Pt2CuS4 [P2/m] by HSE06 with spin–orbit coupling -> Seebeck coefficient at zero doping and T = 600 K -72 μV/K, Seebeck coefficient at zero doping and T = 900 K -25 μV/K
PtNiBa2O6 [P-3m1] by r²SCAN+U with spin–orbit coupling (remark: The undoped crystal's own electrons and holes change the coefficient by 10 μV/K or more up to 10¹⁹ per cm³ at 900 K, and the second set's often at heavier doping and lower temperature too. Those values, of which some even have their sign reversed, hang on the gap, and on giving electrons and holes the same relaxation time. HSE06 gives these bands a gap of 2.47 eV; The holes are so heavy that they may hop rather than move in bands, which the calculation assumes) -> Seebeck coefficient at zero doping and T = 600 K -818 μV/K, Seebeck coefficient at zero doping and T = 900 K -586 μV/K
TiSi2-type Al2Ru by HSE06 with spin–orbit coupling -> Seebeck coefficient at zero doping and T = 300 K 718 μV/K, Seebeck coefficient at zero doping and T = 600 K 343 μV/K, Seebeck coefficient at zero doping and T = 900 K 217 μV/K
HfIn2S3 [P2_1/m] by HSE06 with spin–orbit coupling -> Seebeck coefficient at zero doping and T = 300 K -5 μV/K, Seebeck coefficient at zero doping and T = 600 K -22 μV/K, Seebeck coefficient at zero doping and T = 900 K -33 μV/K